First-principles data

1. Ru [P6$_3$/mmc], adsorbed atomic Si on the (0001) surface, unreconstructed, with the A step (close-packed, with a square microfacet), on the vicinal (01-19) surface with terraces 10.5 Å wide on average, between A and B steps in turn, one Si per 8.1 Å of step, with Si in the terrace's middle, in an hcp hollow, bonded to 3 Ru of the terrace: GGA-PBEsol z − z(unrelaxed terrace) 1.65 Å, shortest Si-Ru interatomic distance 2.35 Å
2. Cu [Fm-3m], solute Bi on the (111) surface, unreconstructed, with the A step (close-packed, with a square microfacet), on the vicinal (557) surface with terraces 12.4 Å wide, one Bi per 7.6 Å of step, with Bi in place of a top-layer Cu atom in the terrace's middle: GGA-PBEsol z − z(unrelaxed terrace) 0.90 Å, shortest Bi-Cu interatomic distance 2.72 Å
3. Ir [Fm-3m], adsorbed atomic O on the (111) surface, unreconstructed, with the B step (close-packed, with a triangular microfacet), on the vicinal (332) surface with terraces 12.5 Å wide, one O per 8.1 Å of step, with O in the terrace's middle, in an fcc hollow, bonded to 3 Ir of the terrace: GGA-PBEsol z − z(unrelaxed terrace) 1.28 Å, shortest O-Ir interatomic distance 2.05 Å
4. Pt [Fm-3m], solute Co on the (111) surface, unreconstructed, with the B step (close-packed, with a triangular microfacet), on the vicinal (332) surface with terraces 12.8 Å wide, one Co per 8.3 Å of step, with Co in place of a top-layer Pt atom in the terrace's middle: GGA-PBEsol z − z(unrelaxed terrace) -0.18 Å, shortest Co-Pt interatomic distance 2.62 Å